Simulation summary

Sc2BC2 in #139 by r2SCAN -> reflectance (450 nm) 31 %, reflectance (550 nm) 40 %, reflectance (633 nm) 37 %, reflectance (650 nm) 37 %
Ba2PtAu3Sb4 in P-4m2 by r²SCAN+rVV10 -> volume 25.8 Å³/atom
MgHfPt4Zn2 in #123 by r2SCAN -> mean Bader basin volume (Mg) 5.0 Å³, mean Bader basin volume (Hf) 11.7 Å³, mean Bader basin volume (Pt) 21.3 Å³, mean Bader basin volume (Zn) 11.3 Å³
antiperovskite Co3GaN by r2SCAN -> mean Bader charge (Co) 0.35 e, mean Bader charge (Ga) 0.30 e, mean Bader charge (N) -1.35 e
Au2Zn4Ga in C2/m by r2SCAN -> states at the Fermi level 0.24 per eV per atom
HfZr2Pt in P4/mmm by r2SCAN -> reflectance (450 nm) 52 %, reflectance (550 nm) 64 %, reflectance (633 nm) 65 %, reflectance (650 nm) 65 %
LaZnSn in #187, Sn-119 Mossbauer data by r2SCAN -> isomer shift against CaSnO3 or SnO2 (Sn) 1.69 mm/s, quadrupole splitting (Sn) 0.44 mm/s, field gradient Vzz (Sn) -5.36 ×10²¹ V/m², field gradient's asymmetry (Sn) 0.00
CaNiSiO4·H2O in Cc by HSE06 -> calculated band gap 4.62 eV
Na3SnSiO4(BO3) in #11 by r²SCAN shifted to the HSE06 gap -> refractive index at long wavelengths 1.61, electronic permittivity 2.58, refractive index at 589 nm 1.62, birefringence at long wavelengths 0.047, birefringence at 589 nm 0.049, Abbe number 56
SrCu2GeP in I4mm by r2SCAN -> wavelength (dip in reflectance) 530 nm, reflectance (dip in reflectance) 39 %
Y2MgCrO6 in #2 by HSE06 -> sizes of the largest moments within atomic spheres (Cr) 1.67 μB
Pd3RhTe8 in C2/m by r²SCAN+rVV10 -> width of hyperbolic range 0.00 eV, mean interband ε2 from 800 to 2500 nm 49
La2Be2SiO7 in #113 by r²SCAN shifted to the HSE06 gap -> onset of direct absorption at 1 per μm 6.66 eV, calculated onset above band gap 0.09 eV, onset of direct absorption at 10 per μm 7.02 eV, direct absorption at 589 nm 0.00 per μm, efficiency of an ideal solar cell 0.5 μm thick by direct absorption 0.0 %
Ag2GaBi in #166 by r2SCAN -> mean Bader basin volume (Ag) 20.1 Å³, mean Bader basin volume (Ga) 17.4 Å³, mean Bader basin volume (Bi) 29.1 Å³
Ca4Mg3FeSi8O24 in #1 by r²SCAN+U -> elastic constant (C24) -14.9 GPa, elastic constant (C25) -1.8 GPa, elastic constant (C26) 8.9 GPa, elastic constant (C34) -9.9 GPa, elastic constant (C35) -10.5 GPa, elastic constant (C36) 3.2 GPa
La4Si2O7Se3 in #141 by r2SCAN -> distance to the next valence band 0.11 eV
BaWN3 in #1 by r²SCAN + SOC -> valence spin splitting 35 meV, conduction spin splitting 270 meV
HfTaV2Ge2 in #99 by r2SCAN -> quadrupole coupling size (Ta) 1198 MHz, highest NQR line (Ta) 257 MHz, field gradient Vzz (V) 1.37 ×10²¹ V/m², field gradient's asymmetry (V) 0.09, quadrupole coupling size (V) 1.72 MHz, highest NQR line (V) 0.368 MHz
Ti2Pt3Cu2 in #12 by r2SCAN -> interband ε2 (0.5 eV) 34, interband ε2 (0.75 eV) 32, interband ε2 (1 eV) 33, interband ε2 (1.25 eV) 31, interband ε2 (1.5 eV) 25, interband ε2 (2 eV) 22
BaAuSb2 in Cmcm by r²SCAN+rVV10 -> plasma frequency 4.73 eV, rms Fermi velocity 8.80 ×10⁵ m/s, resistivity times mean free path 20.3 ×10⁻¹⁶ Ω m², lowest plasma frequency 1.56 eV, highest plasma frequency 6.58 eV, resistivity times mean free path along best axis 11.1 ×10⁻¹⁶ Ω m²
SrZrSb2 in #160 by r²SCAN+rVV10 -> mean Bader basin volume (Sr) 21.1 Å³, mean Bader basin volume (Zr) 16.6 Å³, mean Bader basin volume (Sb) 41.8 Å³
La2CrC2 in #136 by r2SCAN -> elastic constant (C11) 184 GPa, elastic constant (C12) 54.7 GPa, elastic constant (C13) 63.7 GPa, elastic constant (C33) 150 GPa, elastic constant (C44) 53.2 GPa, elastic constant (C66) 82.5 GPa
CoSnTeO6 in #163 by r²SCAN+U shifted to the HSE06 gap -> onset of direct absorption at 1 per μm 3.60 eV, calculated onset above band gap 0.51 eV, onset of direct absorption at 10 per μm 4.75 eV, direct absorption at 589 nm 0.00 per μm, efficiency of an ideal solar cell 0.5 μm thick by direct absorption 0.8 %
Mg2Pd3Ag in #65 by r2SCAN -> bulk modulus 118 GPa